Calculated properties

hafnium iridium aluminum silicide (Hf₃IrAl₃Si₂) (P6̄2m, No. 189), (101̄0)-oriented surface, 22.7 Å film / DFT-HSE06 / electronic density of states near the Fermi level (within about 0.2 eV): 0.409 states/eV per atom
σ-nickel pyrophosphate(010) (P2₁/c, No. 14), 14.7 Å film / DFT-HSE06 (remark: not the ground state) / maximum atom-resolved spin moment: 1.787 Bohr magnetons
Ti-Zn-Ga compound TiZnGa (P6₃/mmc, No. 194), (112̄0)-oriented surface, 8.4 Å film / DFT-PBEsol / E_surf: 1.61 J/m²
Y2MoWAs6 (Pm) / LAK (remark: doubtful: it includes the strain energy of another functional's geometry) / formation energy: -0.26 eV per atom
Si11C3 (Cm), Sn substituting for Si (site 7 of 11), 1 in 33 / GFN1-xTB (tight binding) / electronic density of states near the Fermi level (within about 0.4 eV): 0.121 states/eV per atom
zirconium tantalum tungsten carbide (ZrTa₂WC₄) (R3m, No. 160), (112̄0)-oriented surface, 7.9 Å film / DFT-r2SCAN / average nearest-neighbour interatomic distance: 2.103 Å / film thickness t from the outermost nuclear positions: 6.433 Å / min. internuclear distance: 1.937 Å
GeBi2Te4 (R-3m), Sc substituting for Ge, 1 in 4 / DFT-HSE06 (remark: doubtful: it includes the strain energy of another functional's geometry) / energy of substitution: -2.58 eV
lanthanum scandium selenide (LaScSe₂), (112̄0)-oriented slab, about 12 Å thick (on the ordered crystal's own axes), with Lu for the outermost La / DFT-PBEsol / average nearest-neighbour interatomic distance: 2.718 Å / vertical height h between the lowest and highest atoms: 10.08 Å / substituent–host nearest-neighbor distance in the film: 2.684 Å
magnesium copper phosphide (MgCuP) (P4/nmm, No. 129) / LAK (remark: doubtful: it includes the strain energy of another functional's geometry) / formation energy: -0.44 eV per atom
Pd2Ge (P31m), Li substituting for Pd (11-fold site), 1 in 18 / r2SCAN+SOC / electronic density of states near the Fermi level (within about 0.4 eV): 0.198 states/eV per atom
InGa₃Sb₂Bi₂ (C2, No. 5) / DFT (LDA) / electronic density of states near the Fermi level (within about 0.4 eV): 0.084 states/eV per atom
Zr-Ni-Cu-Al compound ZrNiCuAl (F4̄3m, No. 216), (110)-oriented surface, 6.5 Å film / r2SCAN+rVV10 / electronic density of states near the Fermi level (within about 0.2 eV): 0.631 states/eV per atom
vanadium selenide (V₃Se₄) (P6₃/m, No. 176), (0001)-oriented surface, 8.3 Å film / DFT-PBEsol / computed energy gap: 0.00 eV
SnTaS₃Se (P3m1, No. 156), Cl-for-S substitution (Cl_S) (site 2 of 3), 1 in 12 / r2SCAN-L (remark: doubtful: it includes the strain energy of another functional's geometry) / energy of substitution: 0.11 eV
Rh-Co-Pt compound RhCo₆Pt (P4/mmm, No. 123), neutral Pt monovacancy (V_Pt), 32-atom cell, from the pure elements / MACE-MPA-0 (machine-learned potential) / energy of formation: 2.25 eV
silver rhodium bromide (Ag₂RhBr₆) (P3̄1m, No. 162), 2D sheet, 2 layers / rVV10 / cleavage energy E_cl: 0.30 J/m²
palmierite-type strontium orthovanadate, Al-for-vanadium substitution (Al_V), 25% Al / vdW-DF-cx (remark: doubtful: the cell's symmetry or starting geometry may have kept it from a lower structure) / maximum atom-resolved spin moment: 0.453 Bohr magnetons
Sr-Au-Zn compound Sr₄AuZn₃ (Pmm2, No. 25), neutral Xe in an interstitial position (Xeᵢ), 32-atom cell, from the pure elements / DFT-HSE06 (remark: doubtful: it includes the strain energy of another functional's geometry) / energy of formation: 3.32 eV
lanthanum gold sulfide (LaAuS₂) (Pbcm, No. 57), As-for-S substitution (As_S) (5-fold site), 1 in 16 / MACE-MPA-0 (machine-learned potential) / energy of substitution: 1.88 eV
Nb₃TeCl₇, neutral Cl monovacancy (V_Cl) (site 2 of 3) in a sheet, 33-atom cell / DFT-HSE06 (remark: doubtful: differences from other cells or methods may come from unequal k-meshes, smearings or other settings) / conduction band minimum below the vacuum level: 4.67 eV
W-Co-Cu-Ni compound W₂Co₃CuNi₂ (C2, No. 5) / DFT (LDA) / electronic density of states near the Fermi level (within about 0.4 eV): 0.713 states/eV per atom
magnesium zinc oxide (Mg₂ZnO₃) (P2/m, No. 10) / DD-r2SCANH / computed energy gap: 5.83 eV
thallium indium fluoride (TlInF₃) (I4/mmm, No. 139), (100)-oriented surface, 6.5 Å film / HSEsol / computed energy gap: 2.91 eV
GeBi₄S₇ (Cm, No. 8), neutral Ge on the S site (Ge_S) (site 5 of 7), 36-atom cell / rVV10 / computed ε(lowest unoccupied) − ε(highest occupied): 0.000 eV